Computed values

perovskite (SrHfO3)_8 cell with 1 O missing and Na occupying 2 of the Sr positions, most favorable arrangement found, cell and ions relaxed, space group Pm, pseudo-cubic axes with a ≤ b ≤ c, monodomain fixed-strain response at 0 K by r2SCAN+rVV10 with PBEsol's Born charges and ε∞ (remark: not checked against measurements) -> large-signal permittivity along c over ±1 MV/cm 25.5, c-axis induced polarization at E = 1 MV/cm 2.17 μC cm⁻², energy storage density at 1 MV/cm along c 1.08 J/cm³
niobium nitride Nb4N3 in I4/mmm, No. 139, boron hopping between interstitial positions, path through substitutional B formed by N kick-out, along the minimum-D direction [001] by RPBE + harmonic transition-state theory on rescaled r2SCAN geometries and vibrations (remark: not checked against measurements; a lower path may have been missed) -> base-10 logarithm of the diffusivity D (m²/s) at 100 °C -65.6, base-10 logarithm of the diffusivity D (m²/s) at 400 °C -38.4, base-10 logarithm of the diffusivity D (m²/s) at 800 °C -25.8, activation energy for diffusion from the Arrhenius slope at 400 °C 4.52 eV, log10 of the diffusion pre-exponential factor D0 (m²/s) at 400 °C -4.6
4H-SiC (P63mc) with Tl on 2.78% of the Si sites (1.3×10²¹ cm⁻³), periodic array of neutral dopants, site beside 4 C (hexagonal), at the undoped r2SCAN lattice, site symmetry 3m, no spin-orbit coupling by TASK on r2SCAN geometries (remark: not checked against measurements; another form is close in energy, and other methods may prefer it; its carriers are neither clearly free nor bound; the valence band edge is ill-defined) -> dopant-induced shift ΔE of the lowest-lying sublevel of the majority-spin valence-band edge -0.270 eV, spectral weight, lowest split VBM level (majority spin) 45 %, energy of the second-lowest majority-spin VBM-derived level relative to the undoped VBM 0.238 eV, VBM spectral weight in the second lowest of its split levels (majority spin) 50 %
zirconium-doped, cation-deficient Al0.75Sc0.25N, hexagonal BN-like polymorph with planarity enforced, 6.25% dopant and 2.08% compensating vacancies on cation sites, film constrained in plane to the (0001) net of the wurtzite phase, equibiaxial strain -3%, alloy modeled by one Al32Sc12Zr3N48 SQS by r2SCAN+rVV10 -> crystal volume per cation-sublattice site 20.61 Å3, axial ratio c/a 1.484, half the trace of the in-plane stress tensor (tensile positive) -37.8 GPa
clean (0001) surface of hexagonal La2O3, surface O atom (bonded to H and 3 La; 0.5 Å above the adsorbate-free surface's top heavy atom) beside reacted EtSH (split into C2H5S (on La) and H (on O)), adsorbate coverage of 0.83 per nm² by r2SCAN ΔSCF on r2SCAN+rVV10 geometries (remark: its lab check passed, but had no case like this; the substrate's O line converged slowly; other products may be lower; a little less sure, as it converged slowly) -> O 1s core-level shift with respect to the substrate line 2.92 eV, O 1s final-state shift vs. the substrate line 1.43 eV
a shorted capacitor of wurtzite GaN (0001) between MoO2-ended SrMoO3(001) electrodes, 8 cation planes thick, cubic perovskite SrMoO3 strained to fit the film, abrupt single-domain model, at the interface that the polarization points toward by r2SCAN+rVV10 (remark: not checked against measurements) -> interlayer spacing between the last cation layer of the film and the first electrode layer 2.27 Å, first-layer buckling of the electrode 0.77 Å, Bader charge per unit area of the electrode half nearer the interface -2.40 e/nm², mean Bader charge on the outermost nitrogen atoms of the film -1.59 e, maximum height of the film's N atoms above its outermost cation plane -0.45 Å
polar orthorhombic (Pca21) HfO2 with Ba on 6.25% of the cation sites and Mo on 6.25% of the cation sites, stress-free, one quasi-random Hf28Ba2Mo2O64 cell, uniform polarization reversal through the tetragonal structure by r2SCAN+rVV10 (remark: the tetragonal structure is distorted) -> VTS per cation 34.59 Å3, computed bandgap energy (at the transition state) 2.4 eV
polar o-Hf0.25Zr0.75O2 with 12.5% of the cations replaced by La and 3.12% of the O sites left vacant as compensation, 0 GPa, Zr21Hf7La4O62 quasirandom supercell, single configuration by HSE06 (remark: not checked against measurements; the polar phase is strongly distorted) -> computed bandgap energy (counting any defect levels) 5.3 eV